{"formula": "rock-salt MgO with 2 Be for Mg in 16 formula units", "case": "one quasi-random cell, (111) film at +2% biaxial strain, space group P1", "xc": "r2SCAN+rVV10", "remark": "not checked against measurements", "effective coordination number of Mg": 5.8, "largest displacement of Mg from its ideal site [Å]": 0.14, "largest displacement of O from its ideal site [Å]": 0.22}
{"formula": "Mg/Zr co-substituted wurtzite Al₀.₇₅Sc₀.₂₅N with cation-site fractions of 8.33% Mg and 8.33% Zr", "case": "zero external stress, random alloy modelled by one Al₂₈Sc₁₂Zr₄Mg₄N₄₈ SQS", "xc": "r2SCAN+rVV10", "effective coordination number of Mg": 3.9, "mean bond length of Mg [Å]": 2.073, "effective coordination number of N": 3.7, "mean bond length of N [Å]": 1.959}
{"formula": "Pca2₁ ZrO₂ with 3.12% Mg on cation sites, compensated by vacancies on 1.56% of O sites", "case": "film orientation (001), +3% biaxial strain, Zr₃₁MgO₆₃ simulation cell, one quasi-random structure", "xc": "r2SCAN+rVV10", "effective coordination number of Mg": 5.0, "mean bond length of Mg [Å]": 2.081, "effective coordination number of Zr": 6.3, "mean bond length of Zr [Å]": 2.152, "effective coordination number of O": 3.2, "mean bond length of O [Å]": 2.151}
{"formula": "P21/c HfO₂ with 6.25% of the cations replaced by Mg, charge-balanced by O vacancies at 3.12% site concentration", "case": "coherent with the (001) plane of the polar phase at +2% biaxial strain, in its own most stable orientation, one SQS supercell (Hf₃₀Mg₂O₆₂)", "xc": "r2SCAN+rVV10", "effective coordination number of Mg": 5.7, "mean bond length of Mg [Å]": 2.105, "effective coordination number of Hf": 6.6, "mean bond length of Hf [Å]": 2.119, "effective coordination number of O": 3.4, "mean bond length of O [Å]": 2.120}